Simulation summary

A surface Ru atom (bonded to 9 Ru, and to Cl of the adsorbate; level with the adsorbate-free surface's top heavy atom; one of 4 alike) beside the adsorbed product of the step WCl5 → WCl4* + Cl* on adsorbate-free Ru(0001) (0.99 nm⁻² coverage) was studied in r2SCAN+rVV10 (remark: the product may have lower forms), where its shortest bond length Ru-Ru equals 2.56 Å, its longest bond length Ru-Ru equals 2.76 Å and its bond length Ru-Cl (to the adsorbate) equals 2.47 Å.